Compound & Space group & System & Theory & Remark & Result \\
\hline
V_O defect in the interface region of Si₂N₂O on Si(001) & - & d = 1.9 Å from interface 1 into a-Si₂N₂O, local coordination 2 × Si & HISS & one site in one model; one charge is only metastable; the same calculation in HSE06 missed its lab check & transition level above valence band of Si (+2/0) -0.62 eV; transition level above valence band of Si (+1/0) -1.91 eV \\
Zr-doped Sr₅Ti₄O₁₃ (Ruddlesden-Popper phase, 2 Ti replaced per 2 formula units) & - & lowest arrangement found, stress-free, space group Cc & r2SCAN+rVV10 & not checked against measurements & share of O in the valence band edge 0.96; share of Ti in the conduction band edge 0.95 \\
V_In–2H complex near the interface of a-HfO₂ on a-In₂O₃ & - & a-In₂O₃ side of interface 1, d = 0.8 Å & HSE06 & one site in one model; this method missed its lab check & isotropic O-17 hyperfine coupling of the atom with the most spin (charge state +4) -50.3 MHz \\
alpha-quartz silica & - & Zr_Si–Cuᵢ complex, q = +1 & r2SCAN & such values missed their lab check & initial-state Si 2p binding-energy shift from the perfect crystal (one atom 4.1 Å from the defect's centre, the lower in value of 2 sorts there) 1.00 eV; initial-state Si 2p binding-energy shift from the perfect crystal (one atom 4.1 Å from the defect's centre, the higher in value of 2 sorts there) 1.21 eV; initial-state Si 2p binding-energy shift from the perfect crystal (one atom 4.2 Å from the defect's centre) 0.94 eV; initial-state O 1s binding-energy shift from the perfect crystal (one atom 5.2 Å from the defect's centre) 0.94 eV \\
H interstitial close to the Si(001)/Al₂O₃ interface & - & a-Al₂O₃, 1.0 Å from interface 2 (bottom Si(001) face against Al₂O₃), 1 O neighbours for q = +1, 1 Si neighbours for q = -1 & HSE06 & one site in one model; shallow levels aren't counted; its depth differs with its charge & stable charge with the Fermi level at the VBM of Si 1 e; stable charge with the Fermi level at the CBM of Si -1 e \\
monoclinic hafnium oxide & - & Al_Hf–Vac_O complex, O site with 4 Hf ligands, mean bond length 2.20 Å, net spin moment 1 μB when the charge is 0 and 0 μB when it is -1, metastable geometry at charge 0 & HISS & such values missed their lab check & relaxation energy (charge 0, from the geometry of charge -1) 1.07 eV; Huang Rhys factor (charge 0, from the geometry of charge -1) 31; effective phonon energy (charge 0, along the 0/-1 configuration coordinate) 29 meV; relaxation energy (charge -1, from the geometry of charge 0) 1.05 eV; Huang Rhys factor (charge -1, from the geometry of charge 0) 30; effective phonon energy (charge -1, along the 0/-1 configuration coordinate) 29 meV \\
Pd2Si & P-62m & Ag on Pd's site, the lowest of the inequivalent sites, rich limits set by the pure elements or spontaneous vacancies, ignoring other compounds & optB86b-vdW on r2SCAN geometries & not checked against measurements & solution energy (Pd-rich, Ag from bulk Ag) 0.96 eV; solution energy (Si-rich, Ag from bulk Ag) -0.05 eV \\
Ru(tmm)(CO)3 adsorbed on Al/Ru-terminated RuAl(110) & - & tmm: trimethylenemethane & r2SCAN+rVV10//rev-vdW-DF2 & the same calculation in rev-vdW-DF2 missed its lab check on binding energies; a pose with a barely broken bond is lower; some starts fell apart, so it may be short-lived; the slab's lower magnetic state isn't used & harmonic free energy of adsorption at 10 Pa (200 °C) -2.06 eV; harmonic free energy of adsorption at 10 Pa (300 °C) -1.75 eV; harmonic free energy of adsorption at 10 Pa (400 °C) -1.44 eV \\
ferroelectric lithium niobate & R3c, rhombohedral & Al_Li & HSE06 & the host's gap is unsure & transition level below conduction band (+2/+1) 0.54 eV \\
CH3Br adsorbed on W(110) & - & - & detailed balance with unit sticking on rev-vdW-DF2 & this method missed its lab check on binding energies & log10 of the desorption rate constant in s⁻¹ (200 °C) 6.6; log10 of the desorption rate constant in s⁻¹ (300 °C) 8.1; log10 of the desorption rate constant in s⁻¹ (400 °C) 9.1 \\
the aqueous cleavage of the Ta-O bond of TaO(OH)2-OTaO(OH)2 (a cluster model of Ta2O5) by F⁻ & - & no further explicit waters, etchant at 1 mol/L, a path on which the metal first binds the new group & LC-ωPBE-D3(BJ)/SMD//B3LYP-D4 & this method missed its lab check; the change with temperature is unreliable; the metal has fewer neighbors than in many solids, so may react far more easily than its film; the metal may hold too few waters; with so few waters the barrier may be far off; ωB97M-V's barriers on metals are below measured ones; forms with a further bridge, which can be much lower, were left out & log10 of the Eyring rate per bond in s⁻¹ (80 °C, 1 mol/L of etchant) 0.5 \\
solution-phase reaction NH₂OH + SiH(OH)(SiH₃)₂ → Si(OH)(ONH₂)(SiH₃)₂ + H₂ (solvent: water) & - & undissociated species, c = 1 mol/L, pure H2O as implicit solvent only & r2SCAN-D4/SMD//B3LYP-D4 & checked against only a few measurements & Gibbs energy of reaction at 25 °C -69.4 kJ/mol \\